Simulation summary

Within PET-MAD-S 1.6 (machine-learned potential), Ca2MgAl6C6 [P-31m] is found to have a bulk modulus B of 126 GPa.
When InN (wurtzite, P63mc) is measured, the bulk modulus is 139 GPa (from measured elastic constants). Within DFT (PBEsol), zinc blende InN is found to have a bulk modulus B of 135 GPa.
Sc4As3Te [Cmmm] was studied in MACE-MPA-0 (machine-learned potential), where its bulk modulus B equals 77 GPa.
Cu4Zn2Al [I4/mmm] was studied in DFT (PBEsol), where its bulk modulus B equals 122 GPa.
Ba2SnGeO6 [P21] was studied in DFT (PBEsol), where its bulk modulus B equals 59 GPa.
GaB3N3P [R3m] was studied in PET-OMat-S (machine-learned potential), where its bulk modulus B equals 213 GPa.
Within PET-OMAD-S (machine-learned potential), Ta4ZnGeC2 [P-6m2] is found to have a bulk modulus B of 184 GPa.
Within SevenNet-l3i5+D3(BJ) (machine-learned potential), YCd2NbO6 [R3] is found to have a bulk modulus B of 144 GPa.
La2AlSi [Amm2] was studied in DFT (PBEsol), where its bulk modulus B equals 57 GPa.
Within rVV10, Hf2WSSe5 [P3m1] is found to have a bulk modulus B of 39 GPa.
Within rVV10, Pt3S2Se2Te2 [P3m1] is found to have a bulk modulus B of 56 GPa.
Within DFT-LDA, NbTa3 [P4/mmm] is found to have a bulk modulus B of 210 GPa.
ZnPSe2S [P-1] was studied in rVV10, where its bulk modulus B equals 32 GPa.
TiCuAl3 [I4mm] was studied in DFT (PBEsol), where its bulk modulus B equals 113 GPa.
YZnAs [P-6m2] was studied in PET-OMat-S (machine-learned potential), where its bulk modulus B equals 72 GPa.
Within DFT-LDA, TlTaF6 [Fm-3m] is found to have a bulk modulus B of 21 GPa.